First-principles data

We ran LDA+U on Mg2ZnCdS4 (magnesium zinc cadmium sulfide) (space group I-4) and found that its vL (polycrystal) is 5.325 km/s, its S-wave velocity of the polycrystalline material is 2.519 km/s and its Debye temperature derived from elastic moduli is 303.3 K.
When BaSrW2O8 (barium strontium tungsten oxide) (space group I-4) is calculated with PBEsol, the vL (polycrystal) is 4.022 km/s, the S-wave velocity of the polycrystalline material is 2.097 km/s and the Debye temperature derived from elastic moduli is 280.3 K.
We ran r2SCAN on SnSi9 (tin silicide) (space group Imm2) and found that its vL (polycrystal) is 7.730 km/s, its S-wave velocity of the polycrystalline material is 4.654 km/s and its Debye temperature derived from elastic moduli is 552.5 K.
When the Mg-Hf-Cu-Zn compound MgHfCuZn (space group F-43m) is calculated with SevenNet-l3i5 (machine-learned potential), the vL (polycrystal) is 4.343 km/s, the S-wave velocity of the polycrystalline material is 2.174 km/s and the Debye temperature derived from elastic moduli is 284.2 K.
We ran PET-OMat-S (machine-learned potential) on Mg6Ga2N (magnesium gallium nitride) (space group Fm-3m) and found that its vL (polycrystal) is 5.504 km/s, its S-wave velocity of the polycrystalline material is 3.180 km/s and its Debye temperature derived from elastic moduli is 400.9 K.
We ran PBEsol on LiAgIn2SeS3 (space group P1) and found that its vL (polycrystal) is 3.859 km/s, its S-wave velocity of the polycrystalline material is 1.854 km/s and its Debye temperature derived from elastic moduli is 215.4 K.
We ran r2SCAN on rock-salt SnTe and found that its vL (polycrystal) is 3.665 km/s, its S-wave velocity of the polycrystalline material is 2.204 km/s and its Debye temperature derived from elastic moduli is 227.8 K. As measured, it has a longitudinal speed of sound of 3.23 km/s (298 K), a transverse speed of sound of 1750 m/s (ultrasonic pulse echo) and a Debye temperature of 150 K (rock salt, 300 K).
When Mg3NSb (space group Pm-3m) is calculated with PET-OMAD-S (machine-learned potential), the vL (polycrystal) is 6.141 km/s, the S-wave velocity of the polycrystalline material is 3.678 km/s and the Debye temperature derived from elastic moduli is 477.6 K.